Computed values

Calculations on an O atom (bonded to 1 In and 3 Zn; 2.75 Å from the defect) at an O vacancy holding two H (charge 0; as two H on metals; the missing O was bonded to 1 Ga and 2 Zn; nearest metals Ga at 1.8 Å, Zn at 2.0 Å, Zn at 2.8 Å, In at 2.9 Å and Ga at 3.7 Å) in low-density a-InGaZnO4 (ρ = 4.75 g/cm³) with HSE06 on r²SCAN geometries (remark: such values missed their lab check; a learned potential made the glass) yield a quadrupole coupling C_Q of ¹⁷O of -2.19 MHz.